compound & space group & system & theory & remark & result \\
\hline
monoclinic SnSiGe₈C₂ & Cm, no. 8 & biaxially strained by -0.8% in the (010) plane & GFN1-xTB (tight binding) & - & DOS near EF (about ±0.4 eV) 0.348 states/eV per atom; energy relative to the unstrained structure 0.951 meV atom⁻¹; mean in-plane stress σ∥ (positive = tensile) -1.052 GPa \\
cubic Sr₂HfTiO₆ & Fm3̄m, no. 225 & biaxially strained by +2.4% in the (001) plane & mBJ & - & conduction-band effective mass 1.05 mₑ \\
monoclinic Sn₂S₃Se & Cm, no. 8 & under 6 GPa pressure & r2SCAN+rVV10 & doubtful & conduction-band effective mass 0.28 mₑ \\
TaSi5C6 & P3m1 & - & DFT (PBE) & - & calculated density 4.886 g cm⁻³; mean nearest-neighbour (NN) spacing 1.918 Å; length of lattice vector a 3.134 Å; lattice constant c 15.72 Å; average distance from the Ta site to its 4 nearest neighbors 2.075 Å \\
rhombohedral InGaS₃ & R32, no. 155 & - & DFT (PBE) & doubtful: it includes the strain energy of another functional's geometry & ΔHf -0.50 eV atom⁻¹ \\
monoclinic Co₃NiSi₈ & C2/m, no. 12 & biaxially strained by +3% in the (100) plane & RPBE & - & DOS near EF (about ±0.4 eV) 0.289 states/eV per atom \\
orthorhombic InBAsSb & Pmm2, no. 25 & - & MACE-MPA-0 (machine-learned potential) & - & volume per atom 22.8 Å³ per atom \\
rhombohedral ScZnAlO₄ & R3m, no. 160 & -3% biaxial (0001) strain at constant perpendicular cell length & rigid-ion Morse (force field) & - & energy relative to the unstrained structure 30.18 meV atom⁻¹; mean in-plane stress σ∥ (positive = tensile) -16.38 GPa \\
cubic zirconium diselenide & Pa3̄, no. 205 & - & r2SCAN+rVV10 & doubtful: it includes the strain energy of another functional's geometry & ΔE (vs. P42/nmc phase) 9.53 meV atom⁻¹ \\
NbMo2ReS8 & P3m1 & +1.5% biaxial strain in the (0001) plane & rev-vdW-DF2 & - & DOS near EF (about ±0.4 eV) 0.393 states/eV per atom; spin polarization near EF 5.74 %; energy relative to the unstrained structure 5.413 meV atom⁻¹; mean in-plane stress σ∥ (positive = tensile) 3.364 GPa \\
tetragonal TaRhIr₂ & P4/mmm, no. 123 & - & SevenNet-0 (machine-learned potential) & - & modulus of rigidity (Hill average) 62.30 GPa; E_Hill 175.0 GPa; second-order elastic constant C11 386.2 GPa; second-order elastic constant C12 270.9 GPa; second-order elastic constant C13 259.0 GPa; second-order elastic constant C33 409.7 GPa \\
monoclinic barium gallate & Cc, no. 9 & - & MACE-MPA-0 (machine-learned potential) & without LO-TO splitting & highest optical phonon frequency at Γ 740 1/cm \\